First-principles data

At the PET-OMat-S+D3(BJ) (machine-learned potential) level, the (010) surface of SrVO3 in P21/m (4.0 Å film) shows a surface energy σ of 0.8 J/m^2.

According to PET-OMat-S (machine-learned potential), Ba₃Bi₂SSr in Immm, orthorhombic has a formation energy per atom of -1.2 eV atom⁻¹.

According to GAM, a sheet of AgNCO in P21/m (2 layers) has an EA of 4.5 eV.

At the HSE06 level, the (010) surface of InAl4P4As in Imm2 (7.9 Å film) shows an ionisation energy of 5.5 eV.

According to r²SCAN, a Na dopant on a Ca site in tetragonal CaCl₂ (substituted fraction x = 1/8) has a computed maximum gap around the Fermi energy of 6.040 eV and a computed energy of the lowest unoccupied state relative to the highest occupied state of 0.000 eV. In the lab, undoped CaCl2 (Pnnm) shows a band gap of 10.5 eV (single crystal, XPS and quantum yield).

At the HLE17 level, GdO₄Sb in P2/c, monoclinic shows a net magnetization of 1.2 μB per atom.

At the SOGGA level, the Bi₂SbTe(101̄0) surface in R3̄m, rhombohedral (t_film = 8.0 Å) (remark: doubtful: it includes the strain energy of another functional's geometry) shows a surface energy σ of 0.4 J/m^2.

According to SG4, a neutral Pt-on-Cu antisite defect (site 1 of 6) in Cu₃Pt₂ in Pm, monoclinic (Cu-rich case, periodic cell with 30 atoms) (remark: doubtful: it includes the strain energy of another functional's geometry) has a ΔE_f of 0.1 eV.

At the r²SCAN level, rock-salt SnTe in Fm3̄m, cubic shows a computed energy of the lowest unoccupied state relative to the highest occupied state of 0.185 eV.

At the r2SCAN+D4 level, a neutral As-on-Cu antisite defect in AsBaBiCu in P4/nmm, tetragonal (calculated in a cell of 32 atoms) shows a DOS near E_F (about ±0.4 eV) of 0.502 states/eV per atom.

According to r²SCAN, a neutral Zn-site vacancy (next to 3 Se and 1 Te) in Se₂TeZn₃ in C222, orthorhombic (calculated in a cell of 24 atoms) has a mean radial shift ⟨Δr⟩ of the defect's first neighbours (negative if inward) of -0.092 Å and a largest displacement magnitude among host-lattice atoms of 0.238 Å.

At the PET-MAD-S 1.6 (machine-learned potential) level, the (100) surface of ScAl2Si in I-4m2 (9.7 Å film) shows a surface energy σ of 1.3 J/m^2.

At the r²SCAN level, the (100) surface of KLiZnTe2 in C2/m (12.0 Å film) shows a surface energy σ of 0.3 J/m^2.

At the vdW-DF-cx level, the (010) surface of Y3Sc2InN6 in Cmmm (21.3 Å film) (remark: doubtful: it includes the strain energy of another functional's geometry) shows a surface energy σ of 1.3 J/m^2.

According to GGA-PBEsol, NbReS₂Te₂ in Imm2, orthorhombic has a bulk modulus B_0 of 62 GPa.

At the rev-vdW-DF2 level, SrZnF5 in C2/c (remark: doubtful: the average over energy may be far from the value at the Fermi level itself, and can even change the other way) shows a DOS near E_F (about ±0.4 eV) of 0.695 states/eV per atom.